Computed values

At the DD-RSH-CAM level, a Zn interstitial (Zn_i) in rhombohedral lanthanum aluminate shows a nearest-neighbour Zn–O distance, charge state +2 of 1.92 Å, a nearest-neighbour Zn–O distance, charge state +1 of 1.96 Å, a nearest-neighbour Zn–O distance, charge state 0 of 2.01 Å and a nearest-neighbour Zn–O distance, charge state -1 of 2.11 Å.

At the DD-RSH-CAM level, a Zn interstitial (Zn_i) in alpha-tellurium dioxide shows a nearest-neighbour Zn–O distance, charge state -2 of 1.91 Å.

According to HSE06 hybrid DFT, Zn on W's site in WO3 (space group P21/c) (remark: this charge state isn't settled) has a nearest-neighbour Zn–O distance, charge state +2 of 1.84 Å, a magnitude of the Zn displacement from its lattice site for defect charge +2 of 0.93 Å, a nearest-neighbour Zn–O distance, charge state +1 of 1.85 Å, a magnitude of the Zn displacement from its lattice site for defect charge +1 of 0.78 Å, a nearest-neighbour Zn–O distance, charge state 0 of 1.85 Å and a magnitude of the Zn displacement from its lattice site for defect charge 0 of 0.67 Å.

At the HSE06 hybrid DFT level, Zn on Zr's site in ZrO2 (space group Pca21) shows a nearest-neighbour Zn–O distance, charge state +2 of 1.96 Å, a magnitude of the Zn displacement from its lattice site for defect charge +2 of 0.42 Å, a nearest-neighbour Zn–O distance, charge state 0 of 1.94 Å, a magnitude of the Zn displacement from its lattice site for defect charge 0 of 0.33 Å, a nearest-neighbour Zn–O distance, charge state -2 of 2.01 Å and a magnitude of the Zn displacement from its lattice site for defect charge -2 of 0.22 Å.

At the HSE06 hybrid DFT level, a Zn substitutional on Hf (ZnHf) in ordered Hf0.5Zr0.5O2 (space group P-1) (alloy with an ordered atomic arrangement) (remark: this charge state isn't settled) shows a nearest-neighbour Zn–O distance, charge state 0 of 1.99 Å, a magnitude of the Zn displacement from its lattice site for defect charge 0 of 0.21 Å, a nearest-neighbour Zn–O distance, charge state -2 of 2.00 Å and a magnitude of the Zn displacement from its lattice site for defect charge -2 of 0.14 Å.